Simulation summary

AlGaFe6 (space group P4/mmm, no. 123), (112) surface plane, top layer AlGaFe6, then AlGaFe6 by r2SCAN meta-GGA → work function Φ 4.75 eV
CuNiHfSi2 (space group I-4m2, no. 119), (001) surface plane, top layer half a layer of Si, then NiCu by r2SCAN meta-GGA → work function Φ 4.81 eV
RuMnAs (space group P-62m, no. 189), (11-21) surface plane, top layer 2 As, then 2 Mn by r2SCAN meta-GGA → work function Φ 4.36 eV
Fe3Y2Si5 (space group P4/mnc, no. 128), (110) surface plane, top layer half a layer of Y, then Fe by r2SCAN meta-GGA → work function Φ 3.23 eV